Calculated properties

## GaN(0001), with three Cl for every four top Ga atoms, reaction Ga(OiPr)* + Cl* + iPrOH(g) → Ga(OiPr)2* + HCl(g) at a top Ga atom (originally bonded to 3 N and 2 Cl), 1.05 nm² cell
r2SCAN+rVV10 results
remark: not checked against measurements; a state may be metastable; the polar slab has an unscreened field
energy of reaction for ligand uptake: 0.78 eV